Simulation summary

According to r²SCAN, the neutral Nb_Mo defect in Nb3Mo3AgAl (space group R3) (supercell of 32 atoms) has a mean outward shift of the defect site's first shell of neighbours of 0.016 Å and a largest shift of a host atom of 0.047 Å.
According to r²SCAN, the neutral V_C defect in Zr3C2Sn MAX phase (supercell of 36 atoms) has a mean outward shift of the defect site's first shell of neighbours of 0.080 Å and a largest shift of a host atom of 0.091 Å.
At the r²SCAN level, the neutral V_In defect in K2NaInSb2 (space group Cmce) (supercell of 24 atoms) shows a mean outward shift of the defect site's first shell of neighbours of 0.104 Å and a largest shift of a host atom of 0.242 Å.
At the HSE level, the neutral Ga_Al defect in InGa2Al2N5 (space group Imm2) (supercell of 30 atoms) shows a mean outward shift of the defect site's first shell of neighbours of 0.050 Å and a largest shift of a host atom of 0.051 Å.
At the r²SCAN level, the neutral Mo_V defect (next to 4 Mo and 4 V) in V5Mo4 (space group I4/mmm) (supercell of 27 atoms) shows a mean outward shift of the defect site's first shell of neighbours of 0.010 Å and a largest shift of a host atom of 0.025 Å.
According to r²SCAN, a neutral Te-on-S antisite (site 2 of 4) in In3GaS4Te2 (space group Cm) (30-atom cell) has a mean outward shift of the defect site's first shell of neighbours of 0.087 Å and a largest shift of a host atom of 0.097 Å.
According to r²SCAN, the neutral Ag_Sc defect in Sc2AgAl2 (space group P4/mbm) (supercell of 30 atoms) has a mean outward shift of the defect site's first shell of neighbours of -0.045 Å and a largest shift of a host atom of 0.230 Å.
At the r²SCAN level, the neutral Lu_La defect in LaLuAl2O6 (space group Imm2) (supercell of 40 atoms) shows a mean outward shift of the defect site's first shell of neighbours of -0.045 Å and a largest shift of a host atom of 0.175 Å.
According to GGA-PBEsol, the neutral V_Zn defect (10-fold site) in Sc2PdZn5 (space group P21/m) (supercell of 32 atoms) has a mean outward shift of the defect site's first shell of neighbours of -0.198 Å and a largest shift of a host atom of 1.399 Å.
At the r²SCAN level, the neutral V_Al defect in ordered Ga0.8Al0.2Sb (space group I-4m2) (supercell of 50 atoms) shows a mean outward shift of the defect site's first shell of neighbours of -0.260 Å and a largest shift of a host atom of 0.262 Å.
According to r²SCAN, the neutral Sb_Ga defect (site 2 of 2) in ordered Ga0.5Al0.5Sb (space group P-4m2) (supercell of 48 atoms) has a mean outward shift of the defect site's first shell of neighbours of 0.262 Å and a largest shift of a host atom of 0.262 Å.
At the r²SCAN level, the neutral V_Al defect (4-fold site) in CaAgAl6 (space group P4/mmm) (supercell of 32 atoms) shows a mean outward shift of the defect site's first shell of neighbours of -0.133 Å and a largest shift of a host atom of 0.253 Å.
According to GGA-PBEsol, a neutral La vacancy in La2MnPt3As4 (space group P-4m2) (30-atom cell) (remark: not the ground state) has a mean outward shift of the defect site's first shell of neighbours of -0.010 Å and a largest shift of a host atom of 0.087 Å.
According to r²SCAN, the neutral V_Pt defect (next to 6 Ag and 6 Pt) in Pt3Ag2 (space group R-3m) (supercell of 35 atoms) has a mean outward shift of the defect site's first shell of neighbours of -0.033 Å and a largest shift of a host atom of 0.072 Å.
At the r²SCAN level, the neutral V_Al defect (site 2 of 3) in InAl3B2P6 (space group P1) (supercell of 24 atoms) (remark: doubtful: the cell, or its vacuum, may be too small for this result) shows a mean outward shift of the defect site's first shell of neighbours of 0.264 Å and a largest shift of a host atom of 0.712 Å.
According to r²SCAN, a neutral P vacancy (site 2 of 2) in Al3N2P (space group Cm) (36-atom cell) has a mean outward shift of the defect site's first shell of neighbours of -0.222 Å and a largest shift of a host atom of 0.357 Å.